DFT results

Crystal  Space group  System  Functional  Remark  ω$_{max}$(Γ) [cm-1]
O$_4$PtZn$_2$  Cmmm, #65  -  MACE-MPA-0 (machine-learned potential)  without LO-TO splitting  554
Sc2ZrGaO  P4/mmm  -  GGA-PBEsol  without LO-TO splitting  547
Ba$_2$CuZn  R3m, #160  at 1.5 gigapascals  HSE  without LO-TO splitting  153
ordered Sn$_{0.2}$Ge$_{0.8}$  R3m, #160  -  PET-OMat-S (machine-learned potential)  without LO-TO splitting  265
HfS$_6$SnZr  R3, #146  -  r²SCAN+D3(BJ)  without LO-TO splitting  332
Al$_7$As$_6$N  R3, #146  -  GGA-PBEsol  without LO-TO splitting  562
CaHgI₂  R3̄m, No. 166  -  rev-vdW-DF2  without LO-TO splitting  219
AlCu$_2$Si  Fm$\bar{3}$m, #225  -  r²SCAN  without LO-TO splitting  244
MgScSe$_2$  P4/mmm, #123  -  PET-OMat-S (machine-learned potential)  without LO-TO splitting  234
NaDyS2  R-3m  +1% biaxial strain in the (11-20) plane  MACE-MPA-0 (machine-learned potential)  without LO-TO splitting  260
ordered PbSi$_{1.5}$Ge$_{0.5}$C$_2$  I$\bar{4}$m2, #119  -  r²SCAN  without LO-TO splitting  671
Na$_2$O$_4$Pd$_3$  Immm, #71  -1% strain applied along the [001] axis  HSE  without LO-TO splitting  614
Ag$_2$CaGe  R$\bar{3}$m, #166  -  GGA-PBEsol  without LO-TO splitting  198
Cd$_3$LiO$_4$Tl  Cm, #8  -  GGA-PBEsol  without LO-TO splitting  520
Ti2Pb  P63/mmc  -  vdW-DF3-opt2  without LO-TO splitting  260
Ge$_2$Pb$_7$Sn$_3$  Cm, #8  -  GGA-PBEsol  without LO-TO splitting  188